Computed values

HSE06-D3(BJ)//r2SCAN+rVV10 gives the reaction AsH3(g) + Cl* → AsH2* + HCl(g) (exchange with a surface group; the two bonds swap partners) at a surface Ge atom next to Si on Si(001)-(2×1):Cl (2.36 nm² supercell) (remark: not checked against measurements; includes a rearrangement after desorption) an effective activation barrier E_eff (maximum height of any state above any preceding state, desorption included) of 0.72 eV.